Formula & Symmetry & Case & Method & Result & observed \\
\hline
tetragonal FeNi6Ge & P4/mmm & [001] axis strained uniaxially by +0.8% & GGA-PBEsol & lattice parameter a 3.504 Å; unit-cell edge length c 7.055 Å; mass per unit volume 9.216 g/cm³; average nearest-neighbour interatomic distance 2.467 Å; shortest Ge–neighbor distance in the first coordination shell 2.478 Å; d_max from Ge to its first coordination shell 2.508 Å & - \\
cubic Ta3Sn & Pm-3n & at 2 GPa & r2SCAN meta-GGA & lattice parameter a 5.281 Å; mass per unit volume 14.92 g/cm³; average nearest-neighbour interatomic distance 2.718 Å; shortest Ta–neighbor distance in the first coordination shell 2.640 Å; d_max from Ta to its first coordination shell 3.234 Å; volumetric strain -1.018 % & Ta3Sn (A15, Pm-3n) at ambient pressure: a = 5.28 Å (high state of order) \\